When the reaction BuCCH → C6H9* + H* (by C-H scission, opening one of the surface's Si-O bonds; BuCCH = 1-hexyne) on methylated a-SiO2 representing SiOCH, with surface densities of 2.8 nm⁻² for Si-CH3 and 1.4 nm⁻² for OH (10 Pa gas pressure, 1.45 nm² cell) is calculated with transition-state theory on r2SCAN+rVV10 (remark: this method missed its lab check on sticking probabilities; one patch of a glass that a learned potential made; the product can fall back, so it assumes a further step that takes 1 s; the slab may have a lower form; with estimated vibrations), the common logarithm of the net per-site reaction rate in s⁻¹ at 150 °C, competition from other reactions ignored is -20.2, the common logarithm of the net per-site reaction rate in s⁻¹ at 250 °C, competition from other reactions ignored is -16.6, the common logarithm of the net per-site reaction rate in s⁻¹ at 350 °C, competition from other reactions ignored is -14.1 and the common logarithm of the net per-site reaction rate in s⁻¹ at 450 °C, competition from other reactions ignored is -12.9.